r2SCAN meta-GGA run on Li2 Pd1 Sb1 (F-43m) finished: interband contribution to ε2 at 3 eV = 4.4, interband contribution to ε2 at 5 eV = 7.4
r2SCAN meta-GGA run on Au3 Bi1 Pd4 (I4/mmm) finished: Pd 4d PDOS per atom integrated over occupied states = 9.4, normalized first moment of the occupied Pd 4d projected density of states about EF = -2.59 eV, Au 5d PDOS per atom integrated over occupied states = 9.7, normalized first moment of the occupied Au 5d projected density of states about EF = -4.14 eV, Bi 6s PDOS per atom integrated over occupied states = 1.8, normalized first moment of the occupied Bi 6s projected density of states about EF = -11.40 eV
r2SCAN meta-GGA run on Ag2 Ba1 In1 Sn1 (Imm2) finished: ρλ along the worst axis = 23.3 ×10⁻¹⁶ Ω m²
r2SCAN meta-GGA run on Al3 Mn1 Pd2 Ti3 (P-62m) finished: net magnetization = 0.08 μ_B/atom